{"compound": "YScN2", "space_group": "C2/m", "method": "DFT (PBEsol)", "energy relative to the Cm order [meV/atom]": -3.463}
{"compound": "TaNbC₂", "space_group": "C2/m", "system": "atomic ordering with R3̄m symmetry", "method": "PET-MAD-S 1.6 (machine-learned potential)", "energy relative to the Cm order [meV/atom]": -1.409}
{"compound": "WMoN₂", "space_group": "Pmma", "method": "DFT (PBEsol)", "remark": "doubtful: it includes the strain energy of another functional's geometry", "energy relative to the Cm order [meV/atom]": 6.987}
{"compound": "ZnCd₃S₄", "space_group": "Cm", "system": "P1 ordered phase, 46% dissimilar pairs", "method": "hybrid DFT (HSE06)", "remark": "doubtful: it includes the strain energy of another functional's geometry", "energy relative to the Cm order [meV/atom]": -6.231}
{"compound": "Al₂PAs", "space_group": "Cc", "method": "HSEsol", "remark": "doubtful: it includes the strain energy of another functional's geometry", "energy relative to the Cm order [meV/atom]": -0.002}
{"compound": "Ge₂BiSbTe₅", "space_group": "P1", "system": "P1 ordered phase, 33% dissimilar pairs", "method": "hybrid DFT (HSE06)", "remark": "doubtful: it includes the strain energy of another functional's geometry", "energy relative to the Cm order [meV/atom]": -5.420}
{"compound": "Cd₂SSe", "space_group": "Pmn2₁", "method": "DFT (LDA)", "energy relative to the Cm order [meV/atom]": -0.958}
{"compound": "Sn₂Sb₂Te₅", "space_group": "P1̄", "system": "P1̄ ordered phase, 50% dissimilar pairs", "method": "DFT (PBE)", "remark": "doubtful: it includes the strain energy of another functional's geometry", "energy relative to the Cm order [meV/atom]": -2.695}
{"compound": "GaAlAs₂", "space_group": "Pm", "method": "WC", "remark": "doubtful: it includes the strain energy of another functional's geometry", "energy relative to the Cm order [meV/atom]": 0.408}
{"compound": "MgCd₂HgS₄", "space_group": "P1", "system": "P1 ordered phase, 67% dissimilar pairs", "method": "PBE+D3(BJ)", "remark": "doubtful: it includes the strain energy of another functional's geometry", "energy relative to the Cm order [meV/atom]": -1.088}
{"compound": "Hg2SSe", "space_group": "Pmc21", "method": "PET-OMat-S (machine-learned potential)", "energy relative to the Cm order [meV/atom]": -1.970}
{"compound": "Ga3P2As", "space_group": "Cc", "method": "GFN1-xTB (tight binding)", "energy relative to the Cm order [meV/atom]": -2.053}